Calculated properties

Mn2Al2Ge [P-3m1]
functional: BEEF-vdW
E_form: -0.14 eV per atom

Ca2N2S [C2/c]
functional: r2SCAN+SOC
E_form: -1.29 eV per atom

Ta3Ga3B [Imm2]
functional: r²SCAN
E_form: -0.12 eV per atom

Cs2TiCl4Br2 [C2/m]
functional: GGA-PBEsol
E_form: -1.83 eV per atom